When the reaction Sn* + GeCl4(g) → [1 Ge in Sn's place]* + SnCl4(g) at a top Sn atom (originally bonded to 5 O) on adsorbate-free rutile-type SnO2(110) (surface unit cell of 1.29 nm²) is calculated with RPBE//r2SCAN+rVV10 (remark: not checked against measurements; sensitive to the slab's thickness), the conversion reaction energy is -0.16 eV.

We ran RPBE//r2SCAN+rVV10 on the reaction Mn* + NbF5(g) → [1 Nb in Mn's place, with 3 F adsorbed]* + MnF2(g) at a top Mn atom (originally bonded to 5 O) on pristine MnO(100) surface (surface unit cell of 1.35 nm²) (remark: not checked against measurements) and found that its conversion reaction energy is 0.03 eV.